According to r²SCAN, Cu2C3S3 in P-1 has a rms displacement at 298 K (S, a) of 0.145 Å, a rms displacement at 298 K (S, b) of 0.104 Å and a rms displacement at 298 K (S, c) of 0.095 Å. According to r²SCAN, potassium beryllium fluoride (K2BeF4) in No. 62 has a rms displacement at 298 K (F, a) of 0.139 Å, a rms displacement at 298 K (F, b) of 0.162 Å and a rms displacement at 298 K (F, c) of 0.156 Å. According to r²SCAN, Y2O2(SO4) in No. 15 has a rms displacement at 298 K (O, a) of 0.095 Å, a rms displacement at 298 K (O, b) of 0.087 Å and a rms displacement at 298 K (O, c) of 0.086 Å. According to r²SCAN+rVV10, Sr6Sb2AsP in P21/c has a rms displacement at 298 K (Sr, a) of 0.138 Å, a rms displacement at 298 K (Sr, b) of 0.127 Å, a rms displacement at 298 K (Sr, c) of 0.143 Å, a rms displacement at 298 K (Sb, a) of 0.134 Å, a rms displacement at 298 K (Sb, b) of 0.114 Å and a rms displacement at 298 K (Sb, c) of 0.148 Å. According to r²SCAN, double perovskite Sr2HoRuO6 has a rms displacement at 298 K (Sr, a) of 0.086 Å, a rms displacement at 298 K (Sr, b) of 0.089 Å, a rms displacement at 298 K (Sr, c) of 0.087 Å, a rms displacement at 298 K (Ho, a) of 0.061 Å, a rms displacement at 298 K (Ho, b) of 0.060 Å and a rms displacement at 298 K (Ho, c) of 0.062 Å. At the r²SCAN level, chenite Pb4Cu(SO4)2(OH)6 shows a rms displacement at 298 K (H, a) of 0.164 Å, a rms displacement at 298 K (H, b) of 0.186 Å, a rms displacement at 298 K (H, c) of 0.180 Å, a rms displacement at 298 K (S, a) of 0.124 Å, a rms displacement at 298 K (S, b) of 0.104 Å and a rms displacement at 298 K (S, c) of 0.101 Å. At the r²SCAN+rVV10 level, Sr2Ca2BiSbO in No. 107 shows a rms displacement at 298 K (Sb, c) of 0.089 Å, a rms displacement at 298 K (Sb, perpendicular to c) of 0.089 Å, a rms displacement at 298 K (O, c) of 0.132 Å and a rms displacement at 298 K (O, perpendicular to c) of 0.086 Å. At the r²SCAN+U level, lanthanum cobalt hafnium oxide (La2CoHfO6) in No. 14 shows a rms displacement at 298 K (La, a) of 0.075 Å, a rms displacement at 298 K (La, b) of 0.075 Å, a rms displacement at 298 K (La, c) of 0.075 Å, a rms displacement at 298 K (Co, a) of 0.069 Å, a rms displacement at 298 K (Co, b) of 0.070 Å and a rms displacement at 298 K (Co, c) of 0.067 Å.